Computed values

When Ti(OMe)4 adsorbed on bare anatase TiO2(101) (coverage 0.86 per nm², intact) is calculated with r2SCAN+rVV10, the E<sub>def</sub>(surface) is 0.71 eV, the adsorbate deformation energy is 1.26 eV, the E<sub>int</sub> between the deformed adsorbate and surface is -4.65 eV and the nonlocal correlation contribution to the adsorption energy (dispersion) is -0.70 eV.
We ran r2SCAN+rVV10 on HO2 adsorbed on hydroxylated α-Al2O3(0001), with 15.3 bridging OH per nm² (coverage 0.73 per nm², intact) and found that its E<sub>def</sub>(surface) is 0.14 eV, its adsorbate deformation energy is 0.13 eV, its E<sub>int</sub> between the deformed adsorbate and surface is -1.25 eV, its nonlocal correlation contribution to the adsorption energy (dispersion) is -0.12 eV, its change in zero-point vibrational energy on adsorption is 0.05 eV and its highest harmonic ν̃ of the adsorbate is 2255 1/cm.
When SiMe3(NMe2) adsorbed on α-cristobalite SiO2(101) with 2.4 OSiMe3 and 2.4 OH per nm² (not dissociated, surface concentration 0.61E14 cm-2) is calculated with r2SCAN+rVV10 (remark: one of several forms of this termination), the E<sub>def</sub>(surface) is 0.48 eV, the adsorbate deformation energy is 0.12 eV, the E<sub>int</sub> between the deformed adsorbate and surface is -1.19 eV and the nonlocal correlation contribution to the adsorption energy (dispersion) is -0.64 eV.
When Ti(NMe2)4 adsorbed on bare W(110) (coverage 0.88 per nm², intact) is calculated with r2SCAN+rVV10 (remark: at best metastable, as a reacted form is lower in r2SCAN+rVV10), the E<sub>def</sub>(surface) is 0.49 eV, the adsorbate deformation energy is 1.99 eV, the E<sub>int</sub> between the deformed adsorbate and surface is -6.29 eV and the nonlocal correlation contribution to the adsorption energy (dispersion) is -1.39 eV.
We ran r2SCAN+rVV10 on imidazole adsorbed on bare monoclinic WO3(001) (not dissociated, surface concentration 0.92E14 cm-2) and found that its E<sub>def</sub>(surface) is 0.31 eV, its adsorbate deformation energy is 0.05 eV, its E<sub>int</sub> between the deformed adsorbate and surface is -2.08 eV and its nonlocal correlation contribution to the adsorption energy (dispersion) is -0.37 eV.
When hexafluoroacetylacetone (enol) adsorbed on bare cubic TaN(100), distorted (not dissociated, surface concentration 0.65E14 cm-2) is calculated with r2SCAN+rVV10 (remark: the thin slab distorts; the surface is metastable, as it has a lower form), the E<sub>def</sub>(surface) is 0.69 eV, the adsorbate deformation energy is 2.80 eV, the E<sub>int</sub> between the deformed adsorbate and surface is -7.77 eV and the nonlocal correlation contribution to the adsorption energy (dispersion) is -0.80 eV.
We ran r2SCAN+rVV10 on MoOCl<sub>4</sub> adsorbed on a-Si<sub>2</sub>N<sub>2</sub>O (1.7 NH<sub>2</sub> nm⁻², 3.4 OH nm⁻², 3.4 NH nm⁻²) (not dissociated, surface concentration 0.85E14 cm-2) (remark: the gap nearly closes, so it's sensitive to the cell and method; one small patch, and a learned potential made the glass; the surface is metastable, as it has a lower form) and found that its E<sub>def</sub>(surface) is 0.14 eV, its adsorbate deformation energy is 0.21 eV, its E<sub>int</sub> between the deformed adsorbate and surface is -1.49 eV, its nonlocal correlation contribution to the adsorption energy (dispersion) is -0.49 eV, its change in zero-point vibrational energy on adsorption is 0.02 eV and its highest harmonic ν̃ of the adsorbate is 1047 1/cm.
When atomic F adsorbed on InP(100)-(2×2), ending in P dimers with one H each (coverage of 0.72 × 10¹⁴ cm⁻²) is calculated with r2SCAN+rVV10 (remark: a bond of the surface opens), the E<sub>def</sub>(surface) is 1.86 eV, the E<sub>int</sub> between the deformed adsorbate and surface is -5.27 eV, the nonlocal correlation contribution to the adsorption energy (dispersion) is -0.04 eV, the change in zero-point vibrational energy on adsorption is 0.04 eV and the highest harmonic ν̃ of the adsorbate is 334 1/cm.
We ran r2SCAN+rVV10 on CNMe adsorbed on bare Cu(111) (not dissociated, surface concentration 1.14E14 cm-2) and found that its E<sub>def</sub>(surface) is 0.04 eV, its adsorbate deformation energy is 0.34 eV, its E<sub>int</sub> between the deformed adsorbate and surface is -1.84 eV, its nonlocal correlation contribution to the adsorption energy (dispersion) is -0.26 eV, its change in zero-point vibrational energy on adsorption is 0.01 eV and its highest harmonic ν̃ of the adsorbate is 3102 1/cm.
We ran r2SCAN+rVV10 on RuCp2 adsorbed on hydroxylated monoclinic ZrO2(-111), with 4.5 bridging OH per nm² (not dissociated, surface concentration 0.75E14 cm-2) and found that its E<sub>def</sub>(surface) is 0.12 eV, its adsorbate deformation energy is 0.03 eV, its E<sub>int</sub> between the deformed adsorbate and surface is -1.01 eV and its nonlocal correlation contribution to the adsorption energy (dispersion) is -0.50 eV.
When phenol adsorbed on bare Ru(0001) (not dissociated, surface concentration 0.99E14 cm-2) is calculated with r2SCAN+rVV10, the E<sub>def</sub>(surface) is 0.17 eV, the adsorbate deformation energy is 0.98 eV, the E<sub>int</sub> between the deformed adsorbate and surface is -4.07 eV and the nonlocal correlation contribution to the adsorption energy (dispersion) is -0.83 eV.
When N<sub>2</sub>O adsorption on NH<sub>2</sub>- and H-covered Si(100)-2×1, one NH<sub>2</sub> and one H per dimer, all NH<sub>2</sub> on the same side of the row (not dissociated, surface concentration 0.85E14 cm-2) is calculated with r2SCAN+rVV10 (remark: at best metastable, as a reacted form is lower in r2SCAN+rVV10), the E<sub>def</sub>(surface) is 0.01 eV, the adsorbate deformation energy is 0.00 eV, the E<sub>int</sub> between the deformed adsorbate and surface is -0.23 eV, the nonlocal correlation contribution to the adsorption energy (dispersion) is -0.12 eV, the change in zero-point vibrational energy on adsorption is 0.02 eV and the highest harmonic ν̃ of the adsorbate is 2341 1/cm.
We ran r2SCAN+rVV10 on BuNH2 adsorbed on amorphous HfO2 with 6.7 OH per nm² (not dissociated, surface concentration 0.84E14 cm-2) (remark: one small patch, and a learned potential made the glass) and found that its E<sub>def</sub>(surface) is 0.23 eV, its adsorbate deformation energy is 0.04 eV, its E<sub>int</sub> between the deformed adsorbate and surface is -1.78 eV and its nonlocal correlation contribution to the adsorption energy (dispersion) is -0.49 eV.
We ran r2SCAN+rVV10 on SiHCl<sub>3</sub> adsorbate on a hydroxylated Y<sub>2</sub>O<sub>3</sub>(111) surface (bixbyite structure) with a bridging OH coverage of 3.1 per nm² (not dissociated, surface concentration 0.52E14 cm-2) (remark: at best metastable, as a reacted form is lower in r2SCAN+rVV10) and found that its E<sub>def</sub>(surface) is 1.52 eV, its adsorbate deformation energy is 3.47 eV, its E<sub>int</sub> between the deformed adsorbate and surface is -7.22 eV, its nonlocal correlation contribution to the adsorption energy (dispersion) is -0.40 eV, its change in zero-point vibrational energy on adsorption is 0.02 eV and its highest harmonic ν̃ of the adsorbate is 2285 1/cm.
We ran r2SCAN+rVV10 on iPrOH adsorbed on TiN(111), with a full layer of O in the places of the next N (not dissociated, surface concentration 1.08E14 cm-2) (remark: an idealized termination; a bond of the surface opens) and found that its E<sub>def</sub>(surface) is 1.41 eV, its adsorbate deformation energy is 0.08 eV, its E<sub>int</sub> between the deformed adsorbate and surface is -2.14 eV and its nonlocal correlation contribution to the adsorption energy (dispersion) is -0.22 eV.
We ran r2SCAN+rVV10 on trifluoroacetylacetone (enol) adsorbed on bare Ge(100), with buckled dimers (p(2×2)) (coverage 0.78 per nm², intact) and found that its E<sub>def</sub>(surface) is 0.53 eV, its adsorbate deformation energy is 2.72 eV, its E<sub>int</sub> between the deformed adsorbate and surface is -4.92 eV and its nonlocal correlation contribution to the adsorption energy (dispersion) is -0.45 eV.
We ran r2SCAN+rVV10 on AlMe2Cl adsorbed on bare zinc-blende ZnS(110) (not dissociated, surface concentration 0.82E14 cm-2) and found that its E<sub>def</sub>(surface) is 0.39 eV, its adsorbate deformation energy is 0.57 eV, its E<sub>int</sub> between the deformed adsorbate and surface is -2.57 eV and its nonlocal correlation contribution to the adsorption energy (dispersion) is -0.36 eV.
We ran r2SCAN+rVV10 on acetylacetone (enol) adsorbed on bare rutile SnO2(110) (not dissociated, surface concentration 0.78E14 cm-2) (remark: at best metastable, as a reacted form is lower in r2SCAN+rVV10) and found that its E<sub>def</sub>(surface) is 0.25 eV, its adsorbate deformation energy is 0.17 eV, its E<sub>int</sub> between the deformed adsorbate and surface is -2.64 eV and its nonlocal correlation contribution to the adsorption energy (dispersion) is -0.56 eV.
When GaEt3 adsorbed on a free monolayer of MoS2, with one top S in 16 missing (not dissociated, surface concentration 0.72E14 cm-2) is calculated with r2SCAN+rVV10, the E<sub>def</sub>(surface) is 0.00 eV, the adsorbate deformation energy is 0.05 eV, the E<sub>int</sub> between the deformed adsorbate and surface is -0.80 eV and the nonlocal correlation contribution to the adsorption energy (dispersion) is -0.54 eV.
When ZrCl<sub>4</sub> on clean Pd(111) (not dissociated, surface concentration 0.95E14 cm-2) is calculated with r2SCAN+rVV10, the E<sub>def</sub>(surface) is 0.05 eV, the adsorbate deformation energy is 1.54 eV, the E<sub>int</sub> between the deformed adsorbate and surface is -3.98 eV, the nonlocal correlation contribution to the adsorption energy (dispersion) is -0.73 eV, the change in zero-point vibrational energy on adsorption is 0.01 eV and the highest harmonic ν̃ of the adsorbate is 369 1/cm.
When trisilylamine adsorbed on bare NiSi(010), in the setting Pnma, whose b is the shortest axis (not dissociated, surface concentration 0.89E14 cm-2) is calculated with r2SCAN+rVV10 (remark: partly dissociated, with a bond stretched by over 18%; the thin slab distorts; the surface is metastable, as it has a lower form; at best metastable, as a reacted form is lower in r2SCAN+rVV10), the E<sub>def</sub>(surface) is 0.86 eV, the adsorbate deformation energy is 3.55 eV, the E<sub>int</sub> between the deformed adsorbate and surface is -6.42 eV and the nonlocal correlation contribution to the adsorption energy (dispersion) is -0.64 eV.
When Ta(NtBu)(NEt2)3 adsorbed on β-Si3N4(0001) with 6.0 F and 6.0 NH per nm² (not dissociated, surface concentration 0.67E14 cm-2) is calculated with r2SCAN+rVV10, the E<sub>def</sub>(surface) is 0.01 eV, the adsorbate deformation energy is 0.07 eV, the E<sub>int</sub> between the deformed adsorbate and surface is -0.97 eV and the nonlocal correlation contribution to the adsorption energy (dispersion) is -0.80 eV.
When CoCp(CO)2 adsorbed on bare Si0.5Ge0.5(100), with buckled dimers (p(2×2)) (coverage 0.82 per nm², intact) is calculated with r2SCAN+rVV10 (remark: partly dissociated, with a bond stretched by over 18%; one random arrangement of the alloy), the E<sub>def</sub>(surface) is 0.77 eV, the adsorbate deformation energy is 2.14 eV, the E<sub>int</sub> between the deformed adsorbate and surface is -4.49 eV and the nonlocal correlation contribution to the adsorption energy (dispersion) is -0.48 eV.
When SiH2(NHtBu)2 adsorbed on a free sheet of graphene (not dissociated, surface concentration 0.77E14 cm-2) is calculated with r2SCAN+rVV10, the E<sub>def</sub>(surface) is 0.00 eV, the adsorbate deformation energy is 0.07 eV, the E<sub>int</sub> between the deformed adsorbate and surface is -0.70 eV and the nonlocal correlation contribution to the adsorption energy (dispersion) is -0.50 eV.